p(2×2)-O/Ir(111) (0.25 ML, fcc hollow), surface O atom (bonded to Ir, and to C and Mo of the adsorbate; 0.9 Å above the adsorbate-free surface's top heavy atom) beside intact adsorbed Mo(CO)6, coverage 0.98 per nm² by r2SCAN+rVV10 (remark: partly dissociated, with a bond stretched by over 18%; at best metastable, as a reacted form is lower; a bond of the surface opens) -> bonded O–Ir distance 2.21 Å, substrate–adsorbate bond distance d(O–C) 1.27 Å, substrate–adsorbate bond distance d(O–Mo) 2.20 Å